Relaxed structures from a DFT study of W on Hf's site next to interstitial H in HfZrO4 (Pc)

They can include metastable forms and reference structures, such as a clean host or a free molecule. Learned potentials proposed many of the starting structures, and made any amorphous part.

A periodic cell (HHf23O96WZr24, charge +2, net moment 1 μB), relaxed in HSE06:
145
Lattice="-5.2731 -10.1022 5.0861 -5.25 5.0511 -10.1482 5.2808 -5.0511 -10.1641" pbc="T T T"
Zr -0.129 -1.2 -17.748
O -1.344 -4.882 -16.485
O -1.405 0.172 -16.49
O -0.702 -2.2 -15.96
Hf -2.399 -6.084 -15.161
Hf 0.233 -3.856 -15.231
Hf -2.444 -1.18 -15.221
O -1.165 -4.85 -13.955
O -3.815 -0.175 -13.956
O -1.184 0.181 -13.961
O -3.795 -5.197 -13.934
O -4.553 -7.919 -13.419
O -1.918 -7.197 -13.412
O -4.544 -2.859 -13.421
O 0.736 -2.86 -13.433
O -1.908 -2.172 -13.418
Zr -2.78 -8.888 -12.658
Zr -5.404 -6.243 -12.664
Zr -0.147 -6.227 -12.668
Zr 2.49 -3.862 -12.684
Zr -0.133 -1.175 -12.685
Zr -2.776 1.185 -12.686
Zr -2.773 -3.826 -12.644
O -4.033 -10.283 -11.413
O -1.398 -9.922 -11.429
O -4.036 -5.228 -11.386
O 1.22 -5.225 -11.413
O -1.394 -4.879 -11.42
O 3.847 -4.881 -11.408
O -4.027 -0.171 -11.404
O -1.392 0.2 -11.411
O -3.352 -7.901 -10.873
O -5.986 -7.259 -10.875
O -0.717 -7.26 -10.904
O 1.939 -2.85 -10.885
O -3.345 -2.847 -10.865
O -5.973 -2.198 -10.871
O -0.712 -2.191 -10.885
O -3.35 2.216 -10.883
Hf -2.434 -11.273 -10.15
Hf 0.189 -8.934 -10.158
Hf 2.8 -6.246 -10.156
Hf -5.084 -8.936 -10.144
Hf -2.446 -6.225 -10.139
Hf -5.076 -3.871 -10.136
Hf 0.192 -3.864 -10.145
Hf -2.436 -1.159 -10.147
Hf -5.075 1.183 -10.137
O -3.817 -10.277 -8.884
O -1.187 -9.925 -8.894
O 1.444 -5.231 -8.885
O -6.463 -4.878 -8.873
O -1.19 -4.866 -8.884
O 4.074 -4.898 -8.881
O -3.817 -0.172 -8.874
O -6.443 0.164 -8.871
O -1.184 0.19 -8.882
O -3.817 -5.237 -8.84
O -1.897 -12.292 -8.351
O 0.73 -7.921 -8.366
O 3.353 -7.258 -8.37
O -1.908 -7.242 -8.358
O 0.712 -2.864 -8.352
O -4.556 -7.915 -8.348
O -7.19 -7.216 -8.326
O -4.544 -2.862 -8.347
O -7.17 -2.192 -8.321
O -1.929 -2.172 -8.342
O -4.536 2.187 -8.342
Zr -8.032 -3.921 -7.722
Zr -0.147 -11.287 -7.62
Zr -2.777 -8.921 -7.614
Zr 2.492 -8.922 -7.617
Zr -5.417 -6.258 -7.594
Zr -0.152 -6.243 -7.612
Zr -2.774 -3.854 -7.609
Zr 2.473 -3.871 -7.607
Zr -5.383 -1.182 -7.613
Zr -0.148 -1.184 -7.612
Zr -2.766 1.194 -7.609
O -4.03 -10.27 -6.333
O 1.265 -10.335 -6.318
O -1.39 -9.928 -6.341
O -9.303 -5.185 -6.347
O 1.206 -5.239 -6.335
O -4.143 -5.115 -6.291
O -1.449 -4.894 -6.333
O -6.674 -4.781 -6.285
O -4.015 -0.189 -6.331
O -1.399 0.192 -6.331
O -0.652 -12.312 -5.802
O -3.372 -7.861 -5.839
O 1.926 -7.931 -5.809
O -0.715 -7.258 -5.798
O -5.984 -7.221 -5.795
O -3.409 -2.868 -5.76
O 1.895 -2.862 -5.812
O -0.758 -2.217 -5.821
O -3.338 2.198 -5.806
O -8.491 -2.899 -5.68
O -5.951 -2.276 -5.747
H -7.748 -3.451 -5.384
Hf -2.435 -11.28 -5.063
Hf -5.076 -8.92 -5.067
Hf 0.187 -8.93 -5.069
Hf -7.712 -6.235 -5.062
Hf 0.169 -3.878 -5.071
Hf -2.444 -1.159 -5.062
Hf 0.114 -14.025 -5.038
Hf -2.436 -6.251 -5.048
W -5.036 -3.842 -5.048
O -3.815 -10.27 -3.816
O -1.181 -9.932 -3.802
O -9.071 -5.204 -3.806
O -3.851 -5.217 -3.831
O -1.196 -4.878 -3.798
O -6.416 -4.787 -3.828
O -3.836 -0.191 -3.79
O -1.199 0.168 -3.801
O -4.603 -2.929 -3.391
O -1.922 -12.298 -3.274
O -4.55 -7.909 -3.269
O -7.186 -7.195 -3.267
O -1.929 -7.229 -3.264
O 0.697 -2.868 -3.277
O -1.95 -2.192 -3.269
Zr -2.786 -8.924 -2.519
Zr -5.416 -6.224 -2.537
Zr -0.143 -6.235 -2.522
Zr -2.759 -3.893 -2.53
Zr -0.161 -1.194 -2.522
O -4.056 -10.284 -1.269
O -1.42 -9.928 -1.253
O -4.038 -5.237 -1.267
O -1.415 -4.868 -1.252
O -3.39 -2.839 -0.79
O -3.349 -7.925 -0.694
O -5.979 -7.238 -0.724
O -0.732 -2.196 -0.727
Hf -2.463 -11.303 -0.014
Hf -5.103 -8.925 0.002
Hf -2.453 -6.238 0.016
O -3.849 -10.306 1.239
O -3.834 -5.231 1.275
O -4.536 -7.933 1.843

A periodic cell (HHf23O96WZr24, charge +3), relaxed in HSE06:
145
Lattice="-5.2731 -10.1022 5.0861 -5.25 5.0511 -10.1482 5.2808 -5.0511 -10.1641" pbc="T T T"
Zr -0.133 -1.209 -17.741
O -1.343 -4.948 -16.484
O -1.412 0.162 -16.487
O -0.711 -2.226 -15.974
Hf 0.234 -3.871 -15.227
Hf -2.449 -1.187 -15.22
Hf -2.448 -6.064 -15.127
O -1.169 -4.857 -13.952
O -3.809 -0.177 -13.956
O -1.185 0.176 -13.96
O -3.802 -5.183 -13.915
O -4.554 -7.896 -13.426
O -1.918 -7.209 -13.428
O -4.542 -2.854 -13.414
O 0.735 -2.861 -13.444
O -1.906 -2.172 -13.416
Zr -0.144 -6.224 -12.659
Zr 2.492 -3.857 -12.683
Zr -0.128 -1.178 -12.686
Zr -2.774 1.178 -12.696
Zr -2.8 -8.856 -12.624
Zr -5.416 -6.237 -12.649
Zr -2.773 -3.809 -12.624
O -1.401 -9.925 -11.462
O -4.044 -10.282 -11.412
O -4.042 -5.223 -11.367
O 1.218 -5.221 -11.411
O -1.396 -4.88 -11.413
O 3.847 -4.876 -11.406
O -4.019 -0.165 -11.403
O -1.388 0.204 -11.414
O -3.37 -7.892 -10.873
O -5.998 -7.262 -10.877
O -0.734 -7.266 -10.912
O -3.348 -2.84 -10.851
O 1.932 -2.843 -10.893
O -0.718 -2.19 -10.886
O -3.355 2.222 -10.898
O -5.966 -2.188 -10.846
Hf -2.438 -11.271 -10.16
Hf 0.191 -8.926 -10.159
Hf 2.801 -6.24 -10.155
Hf -2.429 -1.151 -10.151
Hf -5.077 1.196 -10.151
Hf -5.099 -8.943 -10.141
Hf -2.451 -6.215 -10.129
Hf -5.077 -3.865 -10.117
Hf 0.194 -3.86 -10.144
O -3.818 -10.278 -8.889
O -1.191 -9.926 -8.912
O 1.446 -5.226 -8.883
O -6.468 -4.877 -8.87
O -1.194 -4.858 -8.878
O 4.09 -4.903 -8.879
O -3.824 -0.165 -8.876
O -6.444 0.185 -8.879
O -1.187 0.197 -8.883
O -3.815 -5.233 -8.813
O -1.896 -12.292 -8.365
O -4.558 -7.917 -8.356
O 0.733 -7.919 -8.367
O 3.352 -7.26 -8.37
O -1.904 -7.244 -8.364
O 0.71 -2.86 -8.354
O -4.521 2.201 -8.359
O -7.19 -7.216 -8.333
O -4.536 -2.859 -8.312
O -7.153 -2.183 -8.304
O -1.934 -2.168 -8.34
Zr -8.039 -3.913 -7.729
Zr -5.371 -1.144 -7.666
Zr -0.153 -11.283 -7.624
Zr -2.777 -8.921 -7.621
Zr 2.49 -8.921 -7.609
Zr -5.435 -6.276 -7.607
Zr -0.152 -6.242 -7.614
Zr 2.472 -3.868 -7.602
Zr -2.758 -3.845 -7.606
Zr -0.147 -1.182 -7.614
Zr -2.756 1.206 -7.61
O -4.029 -10.265 -6.337
O 1.25 -10.331 -6.306
O -1.395 -9.924 -6.345
O -9.305 -5.174 -6.345
O 1.197 -5.241 -6.333
O -4.2 -5.101 -6.258
O -1.47 -4.908 -6.329
O -6.692 -4.775 -6.282
O -4.017 -0.231 -6.327
O -1.398 0.195 -6.331
O -3.378 -7.846 -5.852
O -0.657 -12.312 -5.81
O 1.929 -7.943 -5.803
O -0.707 -7.26 -5.799
O -5.992 -7.222 -5.807
O 1.889 -2.86 -5.815
O -0.77 -2.225 -5.832
O -3.342 2.188 -5.816
O -8.477 -2.874 -5.701
O -3.387 -2.932 -5.673
O -5.888 -2.384 -5.681
H -7.774 -3.461 -5.379
Hf -2.436 -11.28 -5.065
Hf -5.074 -8.92 -5.078
Hf 0.179 -8.926 -5.063
Hf -7.724 -6.25 -5.072
W -5.041 -3.863 -5.053
Hf 0.168 -3.878 -5.068
Hf 0.116 -14.015 -5.035
Hf -2.413 -6.272 -5.028
Hf -2.432 -1.155 -5.049
O -6.301 -4.794 -3.895
O -3.82 -10.267 -3.818
O -1.186 -9.931 -3.799
O -9.021 -5.163 -3.809
O -3.809 -5.18 -3.843
O -1.176 -4.884 -3.79
O -3.833 -0.19 -3.788
O -1.198 0.167 -3.805
O -4.599 -2.912 -3.404
O -1.924 -12.298 -3.276
O -4.535 -7.898 -3.285
O -7.175 -7.179 -3.271
O -1.916 -7.236 -3.255
O 0.703 -2.865 -3.281
O -1.936 -2.184 -3.265
Zr -2.783 -8.933 -2.519
Zr -5.388 -6.244 -2.518
Zr -0.134 -6.234 -2.512
Zr -2.743 -3.877 -2.527
Zr -0.155 -1.189 -2.52
O -4.057 -10.282 -1.27
O -4.033 -5.232 -1.266
O -1.423 -9.923 -1.246
O -1.414 -4.866 -1.249
O -3.397 -2.826 -0.797
O -3.353 -7.918 -0.701
O -5.98 -7.239 -0.736
O -0.735 -2.193 -0.732
Hf -2.471 -11.302 -0.016
Hf -5.104 -8.925 0.002
Hf -2.456 -6.235 0.017
O -3.853 -10.303 1.237
O -3.832 -5.228 1.281
O -4.533 -7.925 1.833

A periodic cell (HHf23O96WZr24, charge +2, net moment 1 μB), relaxed in HSE06:
145
Lattice="-5.2731 -10.1022 5.0861 -5.25 5.0511 -10.1482 5.2808 -5.0511 -10.1641" pbc="T T T"
Zr -0.13 -1.2 -17.748
O -1.346 -4.882 -16.486
O -1.406 0.172 -16.491
O -0.703 -2.2 -15.96
Hf -2.401 -6.084 -15.162
Hf 0.231 -3.856 -15.232
Hf -2.445 -1.18 -15.221
O -1.166 -4.85 -13.956
O -3.816 -0.175 -13.957
O -1.185 0.181 -13.961
O -3.797 -5.197 -13.934
O -4.554 -7.919 -13.42
O -1.919 -7.197 -13.412
O -4.546 -2.859 -13.421
O 0.735 -2.859 -13.434
O -1.91 -2.172 -13.419
Zr -2.782 -8.888 -12.658
Zr -5.405 -6.242 -12.665
Zr -0.149 -6.227 -12.668
Zr 2.489 -3.862 -12.685
Zr -0.135 -1.174 -12.685
Zr -2.777 1.185 -12.687
Zr -2.775 -3.826 -12.645
O -4.035 -10.283 -11.414
O -1.4 -9.922 -11.43
O -4.038 -5.228 -11.386
O 1.218 -5.224 -11.414
O -1.396 -4.879 -11.42
O 3.846 -4.881 -11.409
O -4.028 -0.171 -11.404
O -1.394 0.2 -11.412
O -3.354 -7.901 -10.873
O -5.988 -7.259 -10.876
O -0.719 -7.26 -10.905
O 1.937 -2.85 -10.886
O -3.347 -2.846 -10.866
O -5.975 -2.198 -10.872
O -0.714 -2.191 -10.885
O -3.352 2.216 -10.884
Hf -2.435 -11.272 -10.151
Hf 0.188 -8.934 -10.159
Hf 2.799 -6.246 -10.157
Hf -5.085 -8.936 -10.144
Hf -2.448 -6.225 -10.14
Hf -5.077 -3.871 -10.137
Hf 0.19 -3.864 -10.146
Hf -2.437 -1.159 -10.147
Hf -5.077 1.183 -10.138
O -3.818 -10.277 -8.884
O -1.189 -9.925 -8.895
O 1.443 -5.23 -8.885
O -6.464 -4.878 -8.874
O -1.192 -4.866 -8.884
O 4.072 -4.898 -8.882
O -3.819 -0.172 -8.875
O -6.445 0.164 -8.872
O -1.186 0.19 -8.883
O -3.819 -5.237 -8.841
O -1.898 -12.292 -8.351
O 0.728 -7.92 -8.367
O 3.351 -7.258 -8.371
O -1.91 -7.242 -8.359
O 0.711 -2.863 -8.353
O -4.557 -7.915 -8.349
O -7.192 -7.215 -8.326
O -4.546 -2.862 -8.348
O -7.172 -2.192 -8.321
O -1.931 -2.172 -8.343
O -4.538 2.188 -8.343
Zr -8.034 -3.921 -7.723
Zr -0.148 -11.287 -7.621
Zr -2.778 -8.921 -7.614
Zr 2.49 -8.922 -7.618
Zr -5.419 -6.258 -7.595
Zr -0.154 -6.243 -7.613
Zr -2.776 -3.854 -7.609
Zr 2.472 -3.871 -7.608
Zr -5.384 -1.182 -7.613
Zr -0.15 -1.184 -7.613
Zr -2.767 1.194 -7.609
O -4.031 -10.27 -6.334
O 1.264 -10.335 -6.319
O -1.391 -9.928 -6.341
O -9.305 -5.185 -6.348
O 1.204 -5.239 -6.336
O -4.145 -5.114 -6.291
O -1.451 -4.894 -6.334
O -6.675 -4.781 -6.285
O -4.017 -0.189 -6.332
O -1.4 0.192 -6.331
O -0.654 -12.312 -5.803
O -3.374 -7.861 -5.84
O 1.925 -7.931 -5.809
O -0.716 -7.258 -5.799
O -5.986 -7.221 -5.796
O -3.41 -2.867 -5.761
O 1.893 -2.861 -5.813
O -0.759 -2.217 -5.822
O -3.34 2.198 -5.806
O -8.493 -2.899 -5.681
O -5.953 -2.276 -5.748
H -7.749 -3.451 -5.385
Hf -2.436 -11.28 -5.064
Hf -5.077 -8.92 -5.068
Hf 0.185 -8.93 -5.07
Hf -7.714 -6.234 -5.063
Hf 0.168 -3.878 -5.072
Hf -2.446 -1.159 -5.062
Hf 0.113 -14.025 -5.039
Hf -2.438 -6.251 -5.048
W -5.038 -3.842 -5.049
O -3.817 -10.27 -3.816
O -1.183 -9.932 -3.802
O -9.073 -5.204 -3.807
O -3.853 -5.216 -3.832
O -1.197 -4.878 -3.799
O -6.418 -4.787 -3.829
O -3.838 -0.191 -3.791
O -1.2 0.168 -3.802
O -4.605 -2.929 -3.392
O -1.923 -12.298 -3.275
O -4.551 -7.909 -3.27
O -7.188 -7.195 -3.267
O -1.93 -7.229 -3.265
O 0.695 -2.868 -3.278
O -1.952 -2.192 -3.27
Zr -2.787 -8.924 -2.52
Zr -5.417 -6.224 -2.538
Zr -0.145 -6.235 -2.522
Zr -2.761 -3.892 -2.531
Zr -0.162 -1.194 -2.523
O -4.058 -10.284 -1.269
O -1.421 -9.928 -1.254
O -4.039 -5.237 -1.268
O -1.417 -4.868 -1.252
O -3.392 -2.838 -0.79
O -3.351 -7.925 -0.695
O -5.981 -7.238 -0.725
O -0.734 -2.196 -0.728
Hf -2.465 -11.303 -0.015
Hf -5.105 -8.924 0.001
Hf -2.455 -6.238 0.015
O -3.851 -10.306 1.238
O -3.836 -5.231 1.274
O -4.538 -7.933 1.842

A periodic cell (HHf23O96WZr24, charge +1, net moment 2 μB), relaxed in HSE06:
145
Lattice="-5.2731 -10.1022 5.0861 -5.25 5.0511 -10.1482 5.2808 -5.0511 -10.1641" pbc="T T T"
Zr -0.129 -1.196 -17.752
O -1.351 -4.836 -16.485
O -1.402 0.181 -16.494
O -0.697 -2.18 -15.95
Hf -2.373 -6.088 -15.176
Hf 0.231 -3.848 -15.233
Hf -2.443 -1.174 -15.225
O -1.164 -4.844 -13.954
O -3.82 -0.173 -13.961
O -1.186 0.184 -13.963
O -3.801 -5.198 -13.94
O -4.558 -7.926 -13.42
O -1.925 -7.194 -13.399
O -4.552 -2.856 -13.426
O 0.736 -2.852 -13.429
O -1.914 -2.17 -13.422
Zr -2.785 -8.896 -12.67
Zr -5.402 -6.237 -12.678
Zr -0.138 -6.241 -12.681
Zr 2.493 -3.862 -12.69
Zr -2.775 -3.833 -12.655
Zr -0.14 -1.173 -12.687
Zr -2.779 1.19 -12.687
O -4.034 -10.277 -11.414
O -1.401 -9.918 -11.426
O -4.036 -5.229 -11.4
O 1.223 -5.228 -11.419
O -1.4 -4.868 -11.416
O 3.848 -4.881 -11.41
O -4.036 -0.176 -11.409
O -1.399 0.197 -11.412
O -3.348 -7.901 -10.869
O -5.981 -7.253 -10.88
O -0.711 -7.251 -10.891
O 1.941 -2.855 -10.881
O -3.348 -2.846 -10.878
O -5.982 -2.199 -10.886
O -0.71 -2.191 -10.888
O -3.355 2.209 -10.885
Hf 0.186 -8.932 -10.159
Hf 2.802 -6.245 -10.158
Hf -5.077 -3.869 -10.153
Hf 0.186 -3.869 -10.152
Hf -2.437 -11.269 -10.15
Hf -5.081 -8.927 -10.142
Hf -2.445 -6.22 -10.145
Hf -2.442 -1.164 -10.145
Hf -5.081 1.172 -10.133
O -3.819 -10.272 -8.884
O -1.189 -9.922 -8.894
O -3.828 -5.23 -8.865
O 1.442 -5.233 -8.889
O -6.465 -4.877 -8.892
O -1.188 -4.873 -8.888
O 4.064 -4.893 -8.885
O -3.812 -0.169 -8.878
O -6.447 0.152 -8.865
O -1.183 0.184 -8.883
O 0.722 -7.924 -8.36
O 3.349 -7.251 -8.364
O -1.918 -7.236 -8.351
O -4.553 -2.858 -8.373
O 0.712 -2.867 -8.355
O -1.923 -2.179 -8.352
O -1.901 -12.286 -8.349
O -4.558 -7.913 -8.338
O -7.191 -7.219 -8.335
O -7.183 -2.198 -8.327
O -4.549 2.183 -8.338
Zr -8.029 -3.929 -7.726
Zr -0.144 -11.287 -7.623
Zr -2.78 -8.917 -7.608
Zr 2.489 -8.922 -7.623
Zr -5.409 -6.235 -7.59
Zr -0.154 -6.239 -7.615
Zr -2.796 -3.854 -7.6
Zr 2.473 -3.87 -7.614
Zr -5.399 -1.213 -7.571
Zr -0.152 -1.188 -7.613
Zr -2.774 1.186 -7.611
O -4.034 -10.28 -6.335
O 1.269 -10.333 -6.327
O -1.388 -9.933 -6.345
O -9.307 -5.189 -6.349
O -4.061 -5.201 -6.303
O 1.214 -5.24 -6.341
O -1.421 -4.878 -6.34
O -6.682 -4.812 -6.325
O -4.025 -0.172 -6.333
O -1.408 0.187 -6.332
O -0.65 -12.312 -5.802
O -3.356 -7.898 -5.812
O 1.923 -7.924 -5.811
O -0.72 -7.254 -5.803
O -5.984 -7.228 -5.794
O 1.899 -2.863 -5.818
O -3.387 -2.841 -5.821
O -0.738 -2.204 -5.813
O -3.342 2.209 -5.807
O -8.491 -2.912 -5.674
O -5.988 -2.2 -5.738
H -7.731 -3.443 -5.381
Hf -2.438 -11.279 -5.067
Hf -5.079 -8.922 -5.066
Hf 0.188 -8.927 -5.075
Hf -7.715 -6.233 -5.067
Hf -2.452 -6.233 -5.072
Hf 0.168 -3.879 -5.078
Hf -2.46 -1.176 -5.068
Hf 0.113 -14.029 -5.044
W -5.039 -3.88 -5.032
O -3.816 -10.273 -3.816
O -1.185 -9.928 -3.811
O -9.1 -5.222 -3.808
O -3.868 -5.225 -3.819
O -1.212 -4.871 -3.808
O -6.48 -4.81 -3.825
O -3.826 -0.168 -3.8
O -1.194 0.175 -3.799
O -4.555 -2.865 -3.354
O -1.922 -12.294 -3.278
O -4.564 -7.914 -3.261
O -7.195 -7.21 -3.271
O -1.942 -7.222 -3.267
O 0.697 -2.87 -3.279
O -1.935 -2.186 -3.268
Zr -2.791 -8.914 -2.525
Zr -5.433 -6.219 -2.545
Zr -0.158 -6.23 -2.532
Zr -2.784 -3.878 -2.537
Zr -0.163 -1.196 -2.528
O -4.059 -10.282 -1.272
O -1.421 -9.929 -1.267
O -4.047 -5.238 -1.266
O -1.421 -4.863 -1.254
O -3.379 -2.85 -0.763
O -3.352 -7.927 -0.692
O -5.984 -7.238 -0.722
O -0.729 -2.194 -0.72
Hf -2.46 -11.303 -0.02
Hf -5.109 -8.927 -0.001
Hf -2.454 -6.234 0.011
O -3.85 -10.31 1.234
O -3.839 -5.233 1.271
O -4.544 -7.937 1.844

A periodic cell (HHf23O96WZr24, charge +2, net moment 1 μB), relaxed in HSE06:
145
Lattice="-5.2731 -10.1022 5.0861 -5.25 5.0511 -10.1482 5.2808 -5.0511 -10.1641" pbc="T T T"
Zr -0.131 -1.2 -17.756
O -1.396 0.173 -16.491
O -1.416 -4.887 -16.442
O -0.706 -2.205 -15.97
W -2.341 -6.096 -15.178
Hf 0.244 -3.834 -15.222
Hf -2.443 -1.175 -15.225
O -3.739 -5.25 -13.961
O -1.205 -4.86 -13.987
O -3.818 -0.183 -13.957
O -1.182 0.181 -13.966
O -1.965 -7.142 -13.54
O -4.563 -7.948 -13.396
O -4.546 -2.885 -13.422
O 0.731 -2.862 -13.426
O -1.906 -2.175 -13.427
Zr -2.794 -8.91 -12.668
Zr -5.4 -6.255 -12.666
Zr -0.113 -6.224 -12.677
Zr 2.502 -3.86 -12.681
Zr -2.772 -3.829 -12.653
Zr -0.135 -1.166 -12.683
Zr -2.779 1.186 -12.689
O -4.023 -10.275 -11.423
O -1.406 -9.918 -11.416
O -4.038 -5.222 -11.416
O 1.226 -5.231 -11.415
O -1.396 -4.869 -11.427
O 3.846 -4.88 -11.405
O -4.029 -0.172 -11.407
O -1.388 0.203 -11.414
O -3.351 -7.89 -10.899
O -5.982 -7.257 -10.874
O -0.733 -7.267 -10.939
O 1.943 -2.855 -10.878
O -3.35 -2.845 -10.869
O -5.978 -2.194 -10.87
O -0.71 -2.19 -10.891
O -3.359 2.221 -10.891
Hf 0.179 -8.932 -10.159
Hf 2.803 -6.244 -10.151
Hf -5.079 -3.874 -10.151
Hf -2.43 -11.268 -10.144
Hf -5.079 -8.933 -10.145
Hf -2.444 -6.219 -10.15
Hf 0.19 -3.862 -10.146
Hf -2.434 -1.162 -10.148
Hf -5.079 1.176 -10.139
O -3.815 -10.273 -8.886
O -1.184 -9.931 -8.887
O -3.825 -5.224 -8.885
O 1.438 -5.237 -8.884
O -6.467 -4.88 -8.887
O -1.189 -4.876 -8.889
O 4.061 -4.896 -8.881
O -3.821 -0.18 -8.878
O -1.183 0.182 -8.882
O -6.448 0.173 -8.841
O -1.909 -7.243 -8.367
O 3.351 -7.247 -8.359
O 0.712 -2.868 -8.353
O -1.927 -2.184 -8.354
O -1.891 -12.287 -8.343
O -4.544 -7.914 -8.348
O 0.715 -7.931 -8.348
O -7.187 -7.224 -8.333
O -4.57 -2.876 -8.329
O -7.177 -2.195 -8.324
O -4.544 2.183 -8.342
Zr -8.033 -3.932 -7.745
Zr -0.137 -11.301 -7.618
Zr -2.765 -8.92 -7.604
Zr 2.477 -8.907 -7.627
Zr -5.403 -6.252 -7.603
Zr -0.153 -6.239 -7.604
Zr -2.78 -3.868 -7.609
Zr 2.47 -3.874 -7.608
Zr -5.394 -1.193 -7.605
Zr -0.153 -1.191 -7.61
Zr -2.774 1.185 -7.611
O 1.361 -10.401 -6.28
O -4.018 -10.282 -6.336
O -1.347 -9.929 -6.343
O -4.05 -5.227 -6.333
O 1.217 -5.243 -6.335
O -9.31 -5.133 -6.344
O -1.42 -4.879 -6.332
O -6.711 -4.783 -6.313
O -4.051 -0.162 -6.334
O -1.415 0.184 -6.329
O -0.659 -12.313 -5.806
O -3.346 -7.906 -5.81
O 1.916 -7.927 -5.82
O -0.713 -7.263 -5.793
O -5.976 -7.21 -5.788
O 1.9 -2.868 -5.815
O -3.391 -2.826 -5.815
O -0.736 -2.204 -5.809
O -3.341 2.208 -5.801
O -6.046 -2.119 -5.712
O -8.51 -2.806 -5.642
H -7.781 -3.404 -5.405
Hf -2.43 -11.276 -5.064
Hf -5.07 -8.918 -5.063
Hf 0.208 -8.934 -5.069
Hf -7.718 -6.236 -5.06
Hf -2.447 -6.24 -5.061
Hf -5.055 -3.875 -5.055
Hf 0.168 -3.881 -5.068
Hf -2.449 -1.174 -5.062
Hf 0.096 -14.016 -5.031
O -3.808 -10.269 -3.815
O -1.157 -9.945 -3.807
O -9.097 -5.217 -3.808
O -3.84 -5.211 -3.81
O -1.202 -4.877 -3.795
O -6.484 -4.826 -3.796
O -3.83 -0.168 -3.796
O -1.192 0.177 -3.794
O -1.921 -12.303 -3.279
O -4.555 -7.908 -3.263
O -7.194 -7.22 -3.271
O -1.927 -7.234 -3.259
O -4.574 -2.858 -3.26
O 0.699 -2.87 -3.274
O -1.933 -2.183 -3.263
Zr -2.784 -8.919 -2.52
Zr -5.428 -6.228 -2.529
Zr -0.156 -6.237 -2.524
Zr -2.784 -3.871 -2.515
Zr -0.159 -1.193 -2.52
O -4.06 -10.284 -1.271
O -1.42 -9.933 -1.261
O -4.051 -5.24 -1.25
O -1.417 -4.867 -1.239
O -3.35 -7.927 -0.69
O -5.985 -7.243 -0.723
O -3.37 -2.861 -0.719
O -0.724 -2.188 -0.719
Hf -2.463 -11.31 -0.019
Hf -5.11 -8.933 -0.004
Hf -2.461 -6.237 0.019
O -3.851 -10.318 1.235
O -3.844 -5.234 1.292
O -4.539 -7.938 1.833
